- rhombohedral Zn4HgS3Te2 in R3m: Stillinger-Weber (force field) volume 24 Å3/atom
- Tl2AlInSe4 in I-42m: HSE06@PBE calculated direct gap E_g,dir 1.154 eV
- willemite-II silicon nitride, neutral vacancy on the nitrogen sublattice (VN), 56-atom host supercell: DFT-PBEsol average nearest-neighbor outward relaxation at the defect site -0.058 Å, largest host-atom relaxation distance 0.100 Å
- wurtzite aluminum arsenide in P63mc, neutral aluminum self-interstitial (Al_{i}), 36-atom host supercell: PBE+D4 calculated max. energy gap near E_F 0.825 eV, calculated E_LUMO − E_HOMO 0.000 eV; vs experiment: undoped AlAs (F-43m): band gap 2.16 eV (298 K)
- trigonal RhAsI in P3m1, 2D slab, 2-layer: PBE+D3(BJ) density of states within about 0.2 eV of the Fermi energy 0.594 states/eV per atom
- orthorhombic NiPdSi2 in Pmm2: DFT-r2SCAN density of states within about 0.2 eV of the Fermi energy 0.268 states/eV per atom, average electron speed at the Fermi level 6.457 10⁵ m/s
- TaC (tantalum carbide), (110) slab, ≈8 Å thick, Ta → Ti substitution at the outermost Ta sites: DFT-PBEsol (remark: doubtful) density of states within about 0.2 eV of the Fermi energy 0.368 states/eV per atom
- rock-salt rubidium fluoride in Fm-3m, (001) face, film 11.5 angstroms in thickness: DFT-PBE calculated E_gap 4.8 eV; vs experiment: bulk RbF (Fm-3m): band gap 10.4 eV
- Nb8CN7 in P-3m1: SevenNet-0 (machine-learned potential) E_form -0.9 eV per atom
- tetragonal AgW4 in I4/mmm, indium on the silver site (InAg), site fraction 1/5: PET-OMAD-S (machine-learned potential) substitution energy -0.7 eV
- LuBiV2O8 in I-4: DFT-r2SCAN volume 12 Å3/atom
- rhombohedral BiSbSeTe2 in R3m: DFT (LDA) (remark: doubtful: it includes the strain energy of another functional's geometry) E_form -0.2 eV per atom
- orthorhombic Nb2O5 (niobium pentoxide) in Pmmn, (010) face, film 19.3 angstroms in thickness: DFT-PBE CBM depth below vacuum 4.8 eV; vs experiment: Nb2O5 (phase not stated): electron affinity 4.25 eV (from conduction band minimum versus vacuum)
- hexagonal close-packed lead, (0001) face, film 5.8 angstroms in thickness: DFT-PBE density of states within about 0.2 eV of the Fermi energy 0.501 states/eV per atom
- Zn3SSe2 in Cmc21, (100) surface, 5.9 Å film: HSE06@PBE calculated direct gap E_g,dir 3.557 eV
- monoclinic SiO2 (silica) in Cm, neutral vacancy on the oxygen sublattice (VO) (site 13 of 14), 36-atom host supercell: TPSS calculated max. energy gap near E_F 5.634 eV, calculated E_LUMO − E_HOMO 5.634 eV; vs experiment: undoped SiO2 (phase not stated): band gap 9.0 eV (300 K)
- ThNi2P2 in P4/nmm, (100) surface, 10.2 Å film: DFT-PBEsol calculated E_gap 0.0 eV
- PdCo2 in P63/mmc, (10-10) surface, 7.2 Å film: DFT-PBE net magnetization 1.4 μ_B/atom
- monoclinic Ti3GeO8 in P2/m: DFT-HSE06 calculated max. energy gap near E_F 3.141 eV, calculated E_LUMO − E_HOMO 3.141 eV
- rock-salt hafnium nitride, (110) face, film 4.8 angstroms in thickness: DFT-PBE specific surface energy 2.8 J/m²
- orthorhombic GaSr3P3 in Cmce, neutral vacancy on the strontium sublattice (VSr) (7-fold site), 28-atom supercell, elemental reference states: DFT-PBEsol formation enthalpy 4.5 eV
- tetragonal WZr3O8 in P-4m2: DFT-PBEsol density 7.611 g/cm³, average nearest-neighbor distance ⟨d_NN⟩ 2.089 Å, lattice constant a 3.566 Å, average distance from Zr to its 8 nearest neighbors 2.202 Å
- NiCuAl in Cm, (010) surface, 6.8 Å film: PET-OMat-S (machine-learned potential) specific surface energy 1.8 J/m²
- trigonal Ga2PSb in P3m1, (11-20) face, film 8.3 angstroms in thickness: DFT-PBE CBM depth below vacuum 3.9 eV